Computed values

Crystal  Space group  System  Functional  Lowest photon energy hν with α ≥ 10 μm⁻¹ [eV]  Reflectivity at 589 nm [%]  Real part of the complex refractive index at 589 nm  k (589 nm)  Real part of the complex refractive index at 193 nm  k (193 nm)
Ca2MgSe3  Immm  -  LAK  4.154  16.92  2.397  0.000  2.612  1.800
AuRbO2  C2/m  -  HSE  4.451  10.87  1.983  0.000  1.912  0.824
AlCuO2  R-3m  -  GGA-PBEsol  2.657  19.63  2.554  0.283  2.010  0.819
NbAlMg2O6  Fm-3m  -  HLE17  3.979  14.00  2.196  0.000  1.524  0.814
ZnHgMg4O6  P-3m1  -  mBJ  3.147  10.85  1.982  0.012  1.910  0.411
MgSn2S2Se  I4/mmm  on the lattice of MgPb2S2Se  r²SCAN  1.818  43.98  4.565  1.276  1.487  1.742
LuSeCl  F-43m  -  AM05  3.120  22.37  2.795  0.002  1.844  1.801
Sc2Sr3O5Te  P4/mmm  -  GW (G0W0@HSE06)  5.202  12.63  2.102  0.000  2.669  1.344
YBiCu2O4  P-6m2  2 + 2 superlattice  GGA-PBEsol  2.313  25.25  2.984  0.309  1.536  1.262
BiCuO2  P63/mmc  -  HSE  3.280  16.33  2.356  0.000  2.148  1.384
Mg2SrSb2  I4/mmm  lattice fixed to that of SrMg2Bi2  r²SCAN  2.027  42.42  4.627  0.692  0.748  2.038
BiSrLi  P6_3/mmc  -  r²SCAN  2.114  37.93  4.154  0.457  0.893  1.835